First-principles data

r2SCAN meta-GGA run on CaTiVCoCu (space group Imm2) finished: net magnetic moment μ = 0.17 μB per atom